Simulation summary

| formula | system | theory | remark | result |
|---|---|---|---|---|
| otherwise H-passivated Si(110) surface | reaction SiH3CH3(g) → SiH3* + CH3* (dissociative adsorption) at two bonded surface atoms (bare Si and bare Si), cell cross-section 1.25 nm² parallel to the surface | HSE06-D3(BJ)//r2SCAN+rVV10 with a ωB97M-V cluster correction | not checked against measurements | adsorption energy before reaction (negative if bound) -0.57 eV; ΔE_rxn from the separated reactants to the product -2.37 eV |
| α-cristobalite SiO₂(101) surface with a single-silanol density of 4.9 nm⁻² | reaction O-SiMe2(NMe2)* + H → O-SiMe2* + HNMe2 (ligand's removal by a hydrogen atom; following O-H* + SiMe2(NMe2)2 → O-SiMe2(NMe2)* + HNMe2; the grafted Si is bonded to one O of the surface), cell cross-section 1.63 nm² parallel to the surface | HSE06-D3(BJ)//r2SCAN+rVV10 with a CCSD(T) cluster correction | not checked against measurements | adsorption energy before reaction (negative if bound) -0.03 eV; energy change on going from the separated reactants to the separated products 0.49 eV |